DFT results

crystal, system, theory, remark, result
intact O2 molecule in the interstitial space of amorphous In–Ga–Zn oxide (In/Ga/Zn = 5/1/6), "site: beside a void, form at q = 0: triplet O2, metal bonds: none on the first O, In at 2.60 Å on the second O", DD-PBE0, "a learned potential made the glass; not checked against measurements, and a related check on crystals missed; one site in one model", effective correlation energy U 0.48 eV
+2 charged peroxide defect (self-trapped holes) in amorphous indium gallium zinc oxide (In:Ga:Zn = 1:3:6), "within a few angstroms of a valence-band-edge oxygen atom, originally with one gallium neighbor at 1.87 Å and zinc neighbors at 1.94, 1.95 and 2.24 Å", r2SCAN, "a learned potential made the glass; not checked against measurements, and a related check on crystals missed; a single hole may be bound too weakly; one site in one model; the holes would rather be in the valence band", effective correlation energy U -0.10 eV
Ga vacancy near the interface of Al2O3 on GaN(0001), "0.8 Å deep in GaN from interface 1, the Ga-polar (0001) face of GaN in contact with Al2O3, coordinated by 3 N and 1 O", TASK, one site in one model; includes a wider rearrangement of the stack; not converged with the cell's size; a broken-symmetry spin state; the same calculation in HSE06 missed its lab check, effective correlation energy U (charge -1) 0.82 eV
an O vacancy near the interface of amorphous Al2O3 on β-Ga2O3(-201), "2.6 Å into the amorphous Al2O3 from interface 2, at a site bonded to 3 Al", r2SCAN, one site in one model; includes a wider rearrangement of the stack; not converged with the cell's size; a lower structure may be missing; the same calculation in HSE06 missed its lab check, effective correlation energy U (charge +1) -0.63 eV
O vacancy in the vicinity of the a-InGaZnO4/a-SiO2 interface, "z = 4.1 Å into a-SiO2 (z = 0 at interface 1), bonding neighbors: 2 Si", HSE06, one site in one model; not converged with the cell's size; this method missed its lab check, effective correlation energy U (charge +1) -0.64 eV
interstitial O in amorphous InGaZnO4 of low density (5.53 g/cm³), "at a site where it rests at charge 0 as a peroxide ion, with O bonded to Zn at 2.05 Å, Zn at 2.05 Å, Zn at 2.35 Å, and O bonded to Zn at 2.14 Å, In at 2.20 Å, In at 2.26 Å", DD-PBE0, "a learned potential made the glass; not checked against measurements, and a related check on crystals missed; a single hole may be bound too weakly; one site in one model", effective correlation energy U -0.41 eV
O2 interstitial in amorphous In-Ga oxide with a cation ratio of In:Ga = 1:1, "site beside a cavity, triplet O2 when q = 0, no metal–O bond at either end", r2SCAN, "a learned potential made the glass; not checked against measurements, and a related check on crystals missed; one site in one model; includes a lasting rearrangement of the glass", effective correlation energy U -0.74 eV
O vacancy in the vicinity of the a-In2O3/a-HfO2 interface, "z = 6.5 Å into a-In2O3 (z = 0 at interface 1), bonding neighbors: 4 In", r2SCAN, one site in one model; a charge may be bound only by the small cell; a lower structure may be missing; the same calculation in HSE06 missed its lab check, effective correlation energy U (charge +1) -0.01 eV
interfacial Ge dangling bond (Si₂Ge back-bonds) at SiO2 on unstrained Si0.5Ge0.5(001), 0.5 Å from interface 2 on the Si0.5Ge0.5 side, r2SCAN, one site in one model; the same calculation in HSE06 failed its lab check on Si and SiC, effective correlation energy U (charge 0) 0.62 eV
+2 charge state of a peroxide created by self-trapping of holes in a-In-Ga-O (In-to-Ga ratio of 1 to 2), "on atoms no more than a few Å from an O site at the VB top that originally had 1.84 Å, 1.87 Å and 1.89 Å bonds to Ga", HSE06, "a learned potential made the glass; not checked against measurements, and a related check on crystals missed; a single hole may be bound too weakly; one site in one model", effective correlation energy U -1.00 eV
intact O2 molecule in the interstitial space of amorphous In–Ga–Zn oxide (In/Ga/Zn = 2/1/1), "next to a cavity, relaxed structure at charge 0: triplet O2 bound to In through one O at 2.43 Å, second O not metal-bound", DD-PBE0, "a learned potential made the glass; not checked against measurements, and a related check on crystals missed; one site in one model", effective correlation energy U 0.61 eV
Si dangling bond with mixed Ge/O/Si backbonding near the interface of a HfO2/SiO2 stack on Si0.5Ge0.5(001) pseudomorphic to Si, 0.4 Å inside Si0.5Ge0.5 from its lower (001) interface with SiO2 (interface 4), TASK, one site in one model; the same calculation in HSE06 failed its lab check on Si and SiC, effective correlation energy U (charge 0) 0.85 eV
O vacancy in the vicinity of the a-InGa3Zn2O8/a-Al2O3 interface, "2.6 Å from interface 1 in a-InGa3Zn2O8, coordinated by 1 Ga and 2 Zn", TASK, one site in one model; includes a wider rearrangement of the stack; not converged with the cell's size; a lower structure may be missing; the same calculation in HSE06 missed its lab check, effective correlation energy U (charge +1) -1.87 eV
interstitial O in amorphous In-Ga-Zn oxide (In:Ga:Zn = 2:1:2), "at a site where it rests at charge 0 as a peroxide ion, with O bonded to Ga at 1.88 Å, Zn at 2.01 Å, and O bonded to In at 2.12 Å, Zn at 2.16 Å, In at 2.50 Å", r2SCAN, "a learned potential made the glass; not checked against measurements, and a related check on crystals missed; a single hole may be bound too weakly; one site in one model", effective correlation energy U -0.36 eV
O vacancy in the vicinity of the a-SiO2/a-Al2O3 interface, "z = 4.1 Å into a-Al2O3 (z = 0 at interface 2), bonding neighbors: 3 Al", r2SCAN, one site in one model; includes a wider rearrangement of the stack; the carrier is trapped on other atoms nearby; not converged with the cell's size; an unsure charge correction; a lower structure may be missing; the same calculation in HSE06 missed its lab check, effective correlation energy U (charge +1) -0.07 eV
an interstitial O2 molecule in amorphous In-Ga-Zn oxide (In:Ga:Zn = 1:1:2), "at a site beside a void where it rests at charge 0 as a triplet O2 molecule, with O bonded to no metal, and O bonded to no metal", HSE06 (relaxed in HSE06), "a learned potential made the glass; not checked against measurements, and a related check on crystals missed; one site in one model", effective correlation energy U 0.00 eV
interstitial H near the interface of h-BN on monolayer MoS2, "3.6 Å into the h-BN from interface 2, bonded to 1 N at charge +1, bonded to 2 B at charge -1", r2SCAN+rVV10, one site in one model; includes a wider rearrangement of the stack; not converged with the cell's size; the same calculation in HSE06 missed its lab check, effective correlation energy U (charge 0) -1.29 eV
O2 interstitial in amorphous In-Zn oxide with a cation ratio of In:Zn = 1:5, averaged over sites lining the voids, HSE06, "a learned potential made the glass; not checked against measurements, and a related check on crystals missed; the sites that gave a value needn't be typical", effective correlation energy U 0.65 eV
peroxide-type STH defect (q = +2) in a-Ga2O3, "on atoms no more than a few Å from an O site at the VB top that originally had 1.84 Å, 1.92 Å and 2.11 Å bonds to Ga", HSE06 (relaxed in HSE06), "a learned potential made the glass; not checked against measurements, and a related check on crystals missed; one site in one model; a lower form of another sort isn't counted", effective correlation energy U -0.97 eV
O_i in a-Ga-Zn-O (Ga:Zn = 1:5), "site that at defect charge 0 hosts a peroxo group, with two O–Zn bonds of 2.03 and 2.04 Å from one O and two of 1.90 and 2.16 Å from the other", r2SCAN, "a learned potential made the glass; not checked against measurements, and a related check on crystals missed; a single hole may be bound too weakly; one site in one model", effective correlation energy U 0.19 eV
a Si vacancy near the interface of SiO2 on Si0.75Ge0.25(001) strained to Si, "2.0 Å into the Si0.75Ge0.25 from interface 2, at a site bonded to 4 Si", TASK, one site in one model; the defect moves or rebonds away from this site; includes a wider rearrangement of the stack; not converged with the cell's size; the same calculation in HSE06 missed its lab check, effective correlation energy U (charge -1) 0.15 eV
an O vacancy near the interface of SiO2 on Si(001) (model 2), "2.5 Å into the amorphous SiO2 from interface 1, at a site bonded to 2 Si", HSE06, one site in one model; this method missed its lab check, effective correlation energy U (charge +1) -1.65 eV
hydrogen interstitial near the heterointerface of an amorphous Al2O3 film on amorphous InGaZn4O7, "2.2 Å from interface 1 in a-InGaZn4O7, bonded to 1 O for q = +1 and to 2 Ga for q = -1", HISS, one site in one model; the same calculation in HSE06 missed its lab check, effective correlation energy U (charge 0) -4.18 eV
O_i in a-In-Ga-O (In:Ga = 1:5), "peroxide dumbbell when relaxed at charge 0, O–Ga 1.85/2.34 Å at one end, O–Ga 1.96 Å and O–In 2.18 Å at the other", HISS, "a learned potential made the glass; not checked against measurements, and a related check on crystals missed; a single hole may be bound too weakly; one site in one model; includes a lasting rearrangement of the glass", effective correlation energy U -0.72 eV